* cobalt, (0001)-oriented slab, about 10 Å thick, with iron in place of the outermost cobalt: DFT-r2SCAN net moment 2.20 μB per atom
* Fe₂PdNi₆, (001)-oriented slab, around 7 Å in thickness, indices relative to the ordered structure's axes, outermost Ni exchanged for Pt: SOGGA net moment 1.09 μB per atom
* tetragonal MnFe₄PtNi₄ (110) (space group P4mm, #99), d_slab = 7.2 Å: DFT-HSE06 net moment 2.04 μB per atom
* tetragonal LaCo₂P₂ (100) (space group P4/nmm, #129), d_slab = 8.0 Å: DFT-PBEsol (remark: doubtful) net moment 0.00 μB per atom